Within HSE06 with spin–orbit coupling, holes in Sn₂B₂O₅ (P1, triclinic) is found to have a Seebeck coefficient at 900 K and a carrier concentration of 1e+18 cm⁻³ of 758 uV/K, a Seebeck coefficient at 900 K and a carrier concentration of 1e+19 cm⁻³ of 560 uV/K, a Seebeck coefficient at 900 K and a carrier concentration of 1e+20 cm⁻³ of 361 uV/K and a Seebeck coefficient at 900 K and a carrier concentration of 1e+21 cm⁻³ of 154 uV/K. Within r2SCAN with spin–orbit coupling, electrons in Sr₈PtSi₂O₁₄ (C2, monoclinic) is found to have a Seebeck coefficient at 900 K and a carrier concentration of 1e+18 cm⁻³ of -740 uV/K, a Seebeck coefficient at 900 K and a carrier concentration of 1e+19 cm⁻³ of -541 uV/K, a Seebeck coefficient at 900 K and a carrier concentration of 1e+20 cm⁻³ of -341 uV/K and a Seebeck coefficient at 900 K and a carrier concentration of 1e+21 cm⁻³ of -129 uV/K.